{"compound": "isolated Sb adatom on the bare TiC(100) surface", "method": "r2SCAN+rVV10", "remark": "not checked against measurements", "adsorption energy referenced to the isolated gas-phase atom (negative if bound) [eV]": -2.711}
{"compound": "a single Al adatom at a B step (with a triangular microfacet) of Hf(0001)", "method": "RPBE", "remark": "the same calculation in r2SCAN+rVV10 missed its lab check on barriers; the program warned about an electronic state", "step-descent barrier by hopping, from the upper step edge [eV]": 0.924, "Ea for step descent by exchange (initial state at the upper step edge) [eV]": 0.213}
{"compound": "reaction AlH(CH3)2* → AlH(CH3)* + CH3* on Al-terminated Al3Ta(110) precovered with 3.6 N(CH3)2 per nm²", "system": "A = 1.4 nm²", "method": "rev-vdW-DF2", "remark": "this method missed its lab check on clean surfaces' barriers; the layer rearranges into a higher form than its reference, and a lower one may exist; only an estimate, as no saddle converged", "transition-state energy relative to the adsorbed reactant [eV]": 0.20, "ΔETS relative to the clean surface (gas-phase reference for both) [eV]": 0.37}
{"compound": "amorphous Ga-Zn oxide (Ga:Zn = 1:2)", "system": "O atom (bonded to 4 Zn; 3.73 Å from the defect) at an O vacancy holding two H (charge +2; as one H on metal and a hydroxyl; the missing O was bonded to 1 Ga and 3 Zn; nearest metals Ga at 1.7 Å, Zn at 2.3 Å, Zn at 2.8 Å, Zn at 3.0 Å and Zn at 3.4 Å)", "method": "HSE06 on r2SCAN geometries", "remark": "such values missed their lab check; a learned potential made the glass", "electric quadrupole coupling constant C_Q of the O-17 nucleus [MHz]": 3.95}
{"compound": "(111)-oriented germanium in which every top surface atom carries one H atom", "system": "etch step (*Ge)SiH2F + HF(g) → *GeH + SiH2F2(g) (HF breaking the last Si-Ge back bond), in-plane cell area of 1.25 nm²", "method": "transition-state theory on HSE06-D3(BJ)//r2SCAN+rVV10", "remark": "r2SCAN+rVV10 missed its lab check on barriers", "common logarithm of the rate in s⁻¹ per empty site for crossing the barrier from the gas at 1 Torr and 25 °C": -17.3, "common logarithm of the rate in s⁻¹ per empty site for crossing the barrier from the gas at 1 Torr and 250 °C": -8.9, "common logarithm of the rate in s⁻¹ per empty site for crossing the barrier from the gas at 1 Torr and 600 °C": -4.3, "log10 of the forward rate constant (s⁻¹) at 25 °C, starting from the adsorbed reactant": -12.0, "log10 of the forward rate constant (s⁻¹) at 250 °C, starting from the adsorbed reactant": -1.9}
{"compound": "ScAl", "space_group": "Pm-3m", "system": "Cd on Sc's site, rich limits set by the pure elements or spontaneous vacancies, ignoring other compounds", "method": "DFT-r2SCAN", "remark": "not checked against measurements", "solution energy of Cd under Sc-rich conditions, relative to bulk Cd [eV]": 1.30, "solution energy of Cd under Al-rich conditions, relative to bulk Cd [eV]": 0.31}
{"compound": "first intermediate in the aqueous cleavage of the Si-O bond of Si(OH)2F-OH by H3PO4 with H3O⁺", "system": "3 further explicit waters, etchant at 1 mol/L, its parts already together, associative path; at this point: adduct", "method": "B3LYP-D4/C-PCM", "distance between the central Si and the leaving O [Å]": 1.671}
{"compound": "the aqueous cleavage of the In-N bond of InF2(H2O)-NHIn(OH)2(H2O) (a cluster model of InN) by H2O2 (keeping its O-O bond)", "system": "3 further explicit waters, etchant at 1 mol/L, a path on which the metal first binds the new group", "method": "r2SCAN-D4/SMD//B3LYP-D4", "remark": "this method missed its lab check; the change with temperature is unreliable; the metal has fewer neighbors than in many solids, so may react far more easily than its film; the metal may hold too few waters; ωB97M-V's barriers on metals are below measured ones; forms with a further bridge, which can be much lower, were left out", "log10 of the per-bond transition state theory rate in s⁻¹ at 80 °C in 1 M etchant": 3.4}
{"compound": "polar orthorhombic (Pca21) ZrO2 with Ti on 12.5% of the cation sites", "system": "(001) film at -2% biaxial strain, one quasi-random Zr28Ti4O64 cell, lowest unconstrained path found for polarization reversal in 32 formula units", "method": "DFT-PBEsol", "remark": "not checked against measurements; the path passes a structure below both polar states", "ferroelectric switching barrier [meV per formula unit]": 18.6}
{"compound": "the gas-phase dissociative ionization e⁻ + SbMe2(tBu) → SbMe(tBu) + CH3⁺ + 2 e⁻", "method": "PBE0-D3(BJ)//ωB97X-D3(BJ)", "remark": "not checked against measurements", "thermodynamic threshold energy at 0 K [eV]": 12.46}
{"compound": "hydroxylated MgO(111) surface (13.1 bridging OH/nm²)", "system": "band of the O-H stretch of weakly hydrogen-bonded OH bonded to three Mg (2 modes per cell) at the reacting site after the step O-H* + Hf(NMe2)4 → O-Hf(NMe2)3* + HNMe2, simulation cell of 0.9 nm²", "method": "r2SCAN+rVV10", "remark": "such values missed their lab check in r2SCAN+rVV10; the product may have lower forms; rough for a hydrogen-bonded group", "anharmonic frequency (Morse estimate) [cm^-1]": 3703}
{"compound": "reaction Hf(MeCp)2* → Hf(cyclo[C(CH2)CHCHCHCH])(MeCp)* + H* on Si-terminated HfSi(210) (axes b < c < a)", "method": "harmonic transition-state theory on RPBE//rev-vdW-DF2", "remark": "an adsorbate's ring lies on the surface, and has nearly left its metal; the barrier may be too low, as DFT didn't follow the whole path", "300 °C reverse rate constant per site at unit coverages, log10(k/s⁻¹)": 6.6}
{"compound": "diffusion of the pair of substitutional Al and a vacancy on Si sites along the Σ11 (113)[1-10] symmetric tilt grain boundary in fluorite NiSi2", "method": "RPBE", "remark": "not checked against measurements", "migration activation energy Ea,m parallel to [1-10] [eV]": 1.93, "migration activation energy Ea,m parallel to [33-2] [eV]": 2.30, "migration barrier along the easiest direction, referenced to bulk [eV]": 0.67, "migration barrier in the easiest direction minus the bulk's, plus the segregation energy [eV]": -0.08}
{"compound": "clean surface of HfO2 in the amorphous phase", "system": "S atom (in C2H5S; bonded to C, and to Hf of the surface) of reacted EtSH (split into C2H5S (on Hf) and H (on O)), coverage 0.84 × 10¹⁴ cm⁻²", "method": "HSE06 ΔSCF on r2SCAN+rVV10 geometries", "remark": "its lab check passed, but had no case like this; one small patch, and a learned potential made the glass; other products may be lower", "BE(S 2p3/2) relative to E_vac of the surface prior to adsorption (single-line experimental calibration) [eV]": 166.45}
{"compound": "bare monoclinic ZrO2(-111)", "system": "reaction SiH2Cl2 → SiH2Cl* + Cl* (dissociative adsorption), 1.33 nm² cell", "method": "r2SCAN+rVV10", "remark": "this method missed its lab check on barriers; a lower path may exist; no saddle was found; the barrier from the intact adsorbed state is unknown", "activation energy measured from the first image of the path [eV]": 0.00}
{"compound": "a shorted capacitor of polar (Pca21) ZrO2 (001) between Al(111) electrodes", "system": "8 cation planes thick, fcc Al strained to fit the film, abrupt single-domain model, polarization counted from cubic fluorite", "method": "TASK on r2SCAN+rVV10 geometries", "remark": "the same calculation in r2SCAN+rVV10 missed its lab check; the electrode is strained by up to 6.5%; includes any change in the interface's bonding", "change in electron Schottky barrier height on polarization reversal (P away from minus toward the electrode) [eV]": -0.30}
{"compound": "single Ca atom on suspended graphene with a hexavacancy (one C6 ring missing) whose 6 rim atoms are each saturated with one F", "method": "rev-vdW-DF2 on r2SCAN+rVV10 geometries", "remark": "the same calculation in r2SCAN+rVV10 missed its lab check", "penetration transition-state energy vs. free atom [eV]": -1.82, "saddle-point energy for permeation through the sheet, relative to an adatom on the pristine sheet [eV]": -0.91}
{"compound": "clean platinum (111) surface", "system": "reaction F* + BF2* → BF3 (ligand's removal by a reducing agent's fragment; following BF3 → BF2* + F*; the grafted B is bonded to one Pt of the surface), surface supercell of 1.07 nm²", "method": "transition-state theory on rev-vdW-DF2//r2SCAN+rVV10", "remark": "not checked against measurements; its electronic state is in doubt; the saddle may be that of another motion", "log10 k (k in s⁻¹) at 100 °C": 9.9, "log10 k (k in s⁻¹) at 200 °C": 10.5, "log10 k (k in s⁻¹) at 300 °C": 10.8, "log10 k (k in s⁻¹) at 400 °C": 11.0}
{"compound": "reaction AlCpI* → AlI* + (Cp)* on Al/Ir-terminated IrAl(110)", "method": "harmonic transition-state theory on optB88-vdW//rev-vdW-DF2", "remark": "the same calculation in rev-vdW-DF2 missed its lab check on barriers; an adsorbate's ring lies on the surface, and has nearly left its metal; DFT didn't follow the whole path", "log10(kf/s⁻¹) at 200 °C": 5.8, "log10(kf/s⁻¹) at 300 °C": 7.3, "log10(kf/s⁻¹) at 400 °C": 8.4}
{"compound": "tantalum nitride (TaN)", "space_group": "Fm-3m", "system": "freestanding 1.76-nm-thick (100)-oriented thin film, 8-layer slab", "method": "DFT-r2SCAN", "remark": "not checked against measurements", "energy ΔE above the bulk crystalline phase (T = 0 K) [eV atom⁻¹]": 0.014, "(E − E_bulk)/A at 0 K (A the nominal surface area) [J/m2]": 0.19}
{"compound": "amorphous indium gallium zinc oxide with an atomic ratio of In:Ga:Zn = 1:4:1", "system": "O atom (bonded to 1 In, 1 Ga and 1 Zn; 2.67 Å from the defect) at interstitial H (charge +1; as a hydroxyl; nearest metals Ga at 2.4 Å, Ga at 2.4 Å, Zn at 2.4 Å, Ga at 2.8 Å and Zn at 3.1 Å)", "method": "LAK on r2SCAN geometries", "remark": "such values missed their lab check; a learned potential made the glass", "electric quadrupole coupling constant C_Q of the O-17 nucleus [MHz]": 4.72}
{"compound": "hafnium zirconium oxide (HfZrO4)", "space_group": "Pc", "system": "H-W pair (H_i–W_Hf), total magnetic moment 1 μB for q = +2 and 2 μB for q = +1, metastable configuration at q = +1", "method": "DFT-HSE06", "remark": "the pair isn't bound at some charges", "(2+/1+) level relative to the valence band maximum [eV]": 3.30, "(2+/1+) level's depth below the conduction band minimum [eV]": 2.32}
{"compound": "non-crystalline Ga2O3", "system": "O atom (bonded to 3 Ga at 1.88 to 1.95 Å), undefected host, quenched structure no. 6", "method": "r2SCAN with semicore states", "remark": "such values missed their lab check; a learned potential made the glass", "electric quadrupole coupling constant C_Q of the O-17 nucleus [MHz]": 5.64}
{"compound": "amorphous In-Ga-O with In:Ga = 1:2", "system": "Ga atom (bonded to 4 O; 3.03 Å from the defect) at an O vacancy (charge 0; the missing O was bonded to 2 In and 1 Ga; nearest metals In at 1.6 Å, Ga at 1.8 Å, In at 2.7 Å, Ga at 3.0 Å and Ga at 3.3 Å)", "method": "DFT-r2SCAN", "remark": "not checked against measurements; a learned potential made the glass; with the core hole its sign may differ", "Ga 1s binding energy shift without final-state effects, relative to the Ga average in the defect-free film [eV]": -0.06, "initial-state ΔBE(Ga 1s) vs. the same atom without the defect [eV]": 0.09}